Simulation summary

BiRb2SbSn2 (No. 156) by r2SCAN+rVV10 → m_h* (ab plane) 0.58 mₑ, effective hole mass along the crystallographic c axis 0.13 mₑ
Ba2O5RbSb (No. 71) by r2SCAN → a-axis hole effective mass 2.3 mₑ, b-axis hole mass m_h,b 3.9 mₑ, effective hole mass along the crystallographic c axis 4.9 mₑ
Cs4O17Pu3Si4 (No. 12) by r2SCAN → effective hole mass along the crystallographic c axis 1.4 mₑ
Cl6DyEr (No. 5) by r2SCAN+rVV10 → hole effective mass m_h* at 2° from the (001) normal 0.89 mₑ, hole eff. mass (2° from a) 4.6 mₑ, b-axis hole mass m_h,b 5.4 mₑ
C21H34O4SSi (No. 1) by r2SCAN+rVV10 → hole mass 10° off the (010) normal 2.8 mₑ, hole eff. mass (11° from a) 16 mₑ
Cl6CrKMn (No. 163) by r2SCAN+U+rVV10 → m_h* (ab plane) 10 mₑ, effective hole mass along the crystallographic c axis 44 mₑ
C28H28CuN2O8 (No. 2) by r2SCAN+rVV10 → b-axis hole mass m_h,b 1.4 mₑ, hole eff. mass (2° from a) 30 mₑ
AlCl4LiO6S3 (No. 62) by r2SCAN+rVV10 → a-axis hole effective mass 7.2 mₑ, b-axis hole mass m_h,b 18 mₑ, effective hole mass along the crystallographic c axis 33 mₑ
CdCu2GeSSe3 (No. 8) by r2SCAN → effective hole mass m_h along the reciprocal axis a* 0.44 mₑ, b-axis hole mass m_h,b 1.1 mₑ, effective hole mass along the crystallographic c axis 1.3 mₑ
K3O6Rb2Tc (No. 12) by r2SCAN → hole effective mass at 7° from [10−1] 6.1 mₑ, hole effective mass at 7° from [101] 12 mₑ, b-axis hole mass m_h,b 30 mₑ
BiBr8NaSn2 (No. 10) by r2SCAN+rVV10 → hole effective mass at 7° from [10−1] 0.44 mₑ, b-axis hole mass m_h,b 0.69 mₑ, hole effective mass at 10° from [101] 2.0 mₑ
InLaMo2O8 (No. 164) by r2SCAN+U → m_h* (ab plane) 5.5 mₑ, effective hole mass along the crystallographic c axis 1.4 mₑ